Computed values

Crystal  Symmetry  Theory  Result
Y7AuSe5  Cmcm  r2SCAN+rVV10  Y 4d PDOS per atom integrated over occupied states 2.2; occupied Y 4d band centre relative to EF -3.10 eV; Au 5d PDOS per atom integrated over occupied states 9.5; occupied Au 5d band centre relative to EF -5.00 eV; Se 4p PDOS per atom integrated over occupied states 4.6; occupied Se 4p band centre relative to EF -5.17 eV
Sc8ZrN6  R-3  r²SCAN  Bader partial charge averaged over Sc sites 1.50 e; Bader partial charge averaged over Zr sites 1.97 e; Bader partial charge averaged over N sites -2.00 e